Compound; Space group; System; Functional; Result
TiAgF6; P-1; +1.5% biaxial strain in the (001) plane, other dimensions held; DFT (PBEsol); total magnetic moment per atom 0.12 Bohr magnetons per atom
ZrPt6Si4; P-6m2; -; DFT (PBEsol); calculated band gap 0.00 eV